DFT results

| crystal | space group | system | theory | lattice constant a [Å] | lattice constant c [Å] | mean distance from the doped site to its 9 nearest neighbours [Å] | change in volume per atom [%] |
|---|---|---|---|---|---|---|---|
| CaMgGe | P4/nmm | Sb_Ge defect, site fraction 1/8 | DFT (r2SCAN) | 4.424 | 7.365 | 3.126 | 1.820 |